First-principles data

Cr<sub>5</sub>FeNb<sub>6</sub> (space group Immm, No. 71) by r²SCAN → n(Nb 4d) per atom summed over filled states 4.2, mean energy of the filled niobium 4d states measured from the Fermi level -2.28 eV, n(Cr 3d) per atom summed over filled states 5.1, mean energy of the filled chromium 3d states measured from the Fermi level -1.61 eV, n(Fe 3d) per atom summed over filled states 6.9, mean energy of the filled iron 3d states measured from the Fermi level -1.89 eV
BaRuSn3 (space group I4mm) by r²SCAN → n(Ba 5p) per atom summed over filled states 6.0, mean energy of the filled barium 5p states measured from the Fermi level -13.40 eV, n(Ru 4d) per atom summed over filled states 7.7, mean energy of the filled ruthenium 4d states measured from the Fermi level -1.77 eV, n(Sn 5s) per atom summed over filled states 1.5, mean energy of the filled tin 5s states measured from the Fermi level -7.07 eV